First-principles data

Crystal	System	Functional	Remark	Defect level (+2/+1) above E_V of a-La2O3 [eV]
vacant O site near the boundary between non-crystalline La2O3 and non-crystalline SiO2	layer: amorphous La2O3, distance from interface 1: 6.1 Å, bonded atoms: 4 La	HISS	one site in one model; a nearby site is lower; a lower state of another sort isn't counted; includes a wider rearrangement of the stack; not converged with the cell's size; a lower structure may be missing; the same calculation in HSE06 missed its lab check	3.75